formula	system	theory	remark	result
monoclinic (P21/c) Hf0.5Zr0.5O2 with Sn on 6.25% of the cation sites	clamped to the polar phase's (111) plane at +2% biaxial strain, in its own lowest orientation, one quasi-random Hf15Zr15Sn2O64 cell	HSE06 on r2SCAN+rVV10 geometries	not checked against measurements	calculated Eg (counting any defect levels) 5.5 eV
amorphous In-Ga oxide (In:Ga = 1:2)	Ga atom (neighbours O at 1.90, 1.98, 1.99, 2.00 and 2.00 Å; nearest metal Ga at 3.22 Å), defect-free, quenched sample 3	HSE06 ΔSCF on r2SCAN geometries	not checked against measurements; a learned potential made the glass	Ga 2p binding energy relative to the average for gallium in the defect-free film 0.33 eV
monoclinic ZrO2	C_O–C_O center, charge +1, spin 1/2, on the O site with 3 Zr at a mean 2.09 Å and the O site with 3 Zr at a mean 2.09 Å, about C1 symmetry, nucleus: C with 1 C at 1.29 Å and 3 Zr at 2.24 to 2.69 Å, part of the defect, 1.29 Å from the atom with the most spin	HSE06	-	¹³C hyperfine tensor eigenvalue with the smallest absolute value -14.2 MHz; ¹³C hyperfine principal value A2 (intermediate in magnitude) -16.6 MHz; ¹³C hyperfine tensor eigenvalue with the largest absolute value 49.8 MHz; core spin-polarisation contribution to the ¹³C Fermi contact term -22.3 MHz
amorphous In-Ga-Zn oxide (In:Ga:Zn = 3:2:1)	O atom (bonded to 2 In, 1 Ga and 1 Zn at 1.90 to 2.26 Å), defect-free, quenched sample 8	HSE06 on r2SCAN geometries	such values missed their lab check; a learned potential made the glass	oxygen-17 quadrupolar coupling C_Q 1.81 MHz